Computed values

Crystal, Case, Functional, Remark, Result
"HF2⁻ attack, with NH4⁺, on the Si-Si bond of Si(OH)-Si in water, at a corner site of a ten-atom Si cluster capped with H that models a Si(111) surface", "3 further explicit waters, etchant at 1 mol/L, its parts already together, associative path", r2SCAN-D4/SMD//B3LYP-D4, "this method missed its lab check; no saddle was found, so a constrained structure stands in for it", "Gibbs energy of the second transition state relative to the separated reactants (Si-Si breaks and H transfer, 25 °C) 72.3 kJ/mol"
cleavage of the Si–N bond by HF in water for the SiF3-NHCH3 cluster model of SiCN, "3 further explicit waters, etchant at 1 mol/L, associative path", PBE0-D3(BJ)/SMD//B3LYP-D4, "this method missed its lab check; in ωB97M-V/SMD it lies below a neighboring minimum, so is no barrier from that side", "Gibbs energy of the second transition state relative to the separated reactants (2 H transfers, 25 °C) -7.7 kJ/mol"